Calculated properties

When scandium orthoarsenate (I4<sub>1</sub>/a, no. 88) is calculated with HSE06, the largest normal-mode wavenumber at the simulation cell's Brillouin-zone center is 837.7 1/cm. We ran r²SCAN on Ba<sub>2</sub>NiN<sub>2</sub> (barium nickel nitride) (Fmmm, no. 69) and found that its largest normal-mode wavenumber at the simulation cell's Brillouin-zone center is 730.0 1/cm and its maximum site-projected spin moment is 1.089 μB. We ran HSE06 on ordered In<sub>0.5</sub>Ga<sub>0.5</sub>AsO<sub>4</sub> (Immm, no. 71) and found that its largest normal-mode wavenumber at the simulation cell's Brillouin-zone center is 841.1 1/cm and its ΔE<sub>mix</sub> vs. Cmmm GaAsO<sub>4</sub> and Cmmm InAsO<sub>4</sub> is 22.32 meV per atom. We ran HSE06 on YIn3O6 (R3) and found that its largest normal-mode wavenumber at the simulation cell's Brillouin-zone center is 611.7 1/cm and its ΔE<sub>mix</sub> vs. R-3c In<sub>2</sub>O<sub>3</sub> and R-3c Y<sub>2</sub>O<sub>3</sub> is 11.25 meV per atom. When In2GaAlP4 (Cm) is calculated with SOGGA11, the largest normal-mode wavenumber at the simulation cell's Brillouin-zone center is 419.3 1/cm. When CsZnInBr4Cl2 (C2) is calculated with HSE06, the largest normal-mode wavenumber at the simulation cell's Brillouin-zone center is 239.4 1/cm and the ΔE<sub>mix</sub> vs. P312 CsZnInCl<sub>6</sub> and P312 CsZnInBr<sub>6</sub> is 0.443 meV per atom. We ran HSE06 on RbCdIrBr<sub>5</sub>Cl (P1, no. 1) and found that its largest normal-mode wavenumber at the simulation cell's Brillouin-zone center is 299.6 1/cm and its ΔE<sub>mix</sub> vs. P312 RbCdIrCl<sub>6</sub> and P312 RbCdIrBr<sub>6</sub> is 0.103 meV per atom. We ran r2SCAN+D3(BJ) on ordered Sb<sub>2</sub>Se<sub>2</sub>Te<sub>0.5</sub>S<sub>0.5</sub> (P2/m, no. 10) and found that its largest normal-mode wavenumber at the simulation cell's Brillouin-zone center is 208.7 1/cm and its ΔE<sub>mix</sub> vs. R-3m Sb<sub>2</sub>Se<sub>2</sub>Te and R-3m Sb<sub>2</sub>Se<sub>2</sub>S is 19.34 meV per atom.